First-principles data

compound & space group & method & result \\
\hline
La4 N2 Se3 & No. 12 & r²SCAN+rVV10 & field gradient Vzz (N) -1.50 ×10²¹ V/m²; field gradient's asymmetry (N) 0.42; quadrupole coupling size (N) 0.742 MHz; highest NQR line (N) 0.634 MHz \\
intermetallic LaY$_{2}$Pt$_{9}$ & No. 166 & DFT (r2SCAN) & colour CIELAB (L*) 83; colour CIELAB (a*) -1; colour CIELAB (b*) 3; colour CIELAB (C*) 3 \\
intermetallic Ta$_{5}$Mo$_{4}$Pd & No. 123 & DFT (r2SCAN) & volume 16.7 Å³ per atom \\
FrMn(HSO$_{4}$)(SO$_{4}$)·2H$_{2}$O & No. 1 & r²SCAN+U & field gradient Vzz (Fr) 13.3 ×10²¹ V/m²; field gradient's asymmetry (Fr) 0.96; field gradient Vzz (Mn) 1.24 ×10²¹ V/m²; field gradient's asymmetry (Mn) 0.47; quadrupole coupling size (Mn) 9.91 MHz; highest NQR line (Mn) 2.86 MHz \\